Calculated properties

Crystal  System  Functional  Remark  Result
non-crystalline HfO2 with 6.7 surface OH groups per square nanometer  tetrakis(dimethylamido)hafnium adsorbed on a full inhibitor layer of ethanol (bound by EtOH + OH* → C2H5O* + H2O; 5.9 per nm²), less one molecule per cell,, lateral cell area: 1.19 nm²  ωB97M-V//r²SCAN+rVV10  not checked against measurements; one patch of a glass that a learned potential made  molecular E_ads, negative for exothermic adsorption -0.97 eV
reaction in which HO2⁻ in water oxidizes the silicon–silicon bond of the Si model cluster SiF3-Si(SiH3)3  3 additional explicit water molecules, 1 M etchant, stepwise oxidation  ωB97M-V/SMD//B3LYP-D4  this method missed its lab check; no saddle was found, so a constrained structure stands in for it  electronic energy of the first transition state (Si-O bond formation) relative to the separated reactants -39.5 kJ/mol
low-density amorphous InGaZnO4 (5.24 g/cm³)  O atom (bonded to 1 In, 1 Ga and 1 Zn; 3.33 Å from the defect) at interstitial H (charge -1; as H on metal; nearest metals Ga at 1.6 Å, Zn at 3.1 Å, Zn at 3.2 Å, Ga at 3.2 Å and Zn at 3.3 Å)  r²SCAN  not checked against measurements; a learned potential made the glass; usually not the lowest form at this charge; without the cell's charged background, about 0.2 eV higher per unit of positive charge; with the core hole its sign may differ  initial-state ΔBE(O 1s) vs. the O mean in the defect-free film -0.61 eV; O 1s binding energy shift in the initial-state approximation, relative to the same atom without the defect -0.05 eV
zircon-type ZrSiO4  Au-for-Si substitution (Au_Si)  G₀W₀@r²SCAN + r²SCAN relaxation energies  spin-orbit coupling matters here, and is left out; less sure for a partly filled d or f shell; the host's gap may be too narrow; not converged with the cell's size; not checked against measurements  (+1/0) defect level above the top of the valence band 1.39 eV; (0/−1) defect level above the top of the valence band 2.27 eV; (−1/−2) defect level above the top of the valence band 3.67 eV; (−2/−3) defect level above the top of the valence band 4.24 eV
wurtzite Al0.75Sc0.25N alloyed with La at 16.7% of the cation sites  (0001) film, biaxial strain ε = +2%, one Al28Sc12La8N48 quasirandom cell, lowest-lying unconstrained +P to −P path found, 48 f.u.  PBEsol  not checked against measurements  ferroelectric switching barrier 23.0 meV per formula unit
single Mo adatom on the Ta(110) surface whose outermost layer is one-quarter Cr  -  PBEsol  the added element's arrangement is assumed  exchange-reaction energy with a surface atom 0.271 eV
wurtzite GaN alloyed with Lu at 33.3% of the cation sites  (0001) layer biaxially strained by -1%, one quasi-random Ga32Lu16N48 structure, one polar domain  r²SCAN+rVV10  this method missed its lab check  effective thin-film piezoelectric coefficient d33,f (substrate-clamped, along the surface normal) 5.95 pm/V
the gas-phase reaction [GaH2(OEt)]2 → 2 GaH2(OEt)  -  a collision-limit estimate on r²SCAN-D4//PBE0-D3(BJ)  not checked against measurements  log10 of an upper bound on the high-pressure rate constant in s⁻¹ at 200 °C -1.1; log10 of an upper bound on the high-pressure rate constant in s⁻¹ at 300 °C 2.6; log10 of an upper bound on the high-pressure rate constant in s⁻¹ at 400 °C 5.2